First-principles data

r2SCAN gives cubic Sc6In2B (#225) a plasma energy of 1.79 eV, a r.m.s. Fermi speed of 1.90 ×10⁵ m/s and an electrical resistivity times electron MFP of 30.4 ×10⁻¹⁶ Ω m².
r2SCAN gives Ta4Nb4Pd (I4/mmm) a bulk modulus B of 196 GPa.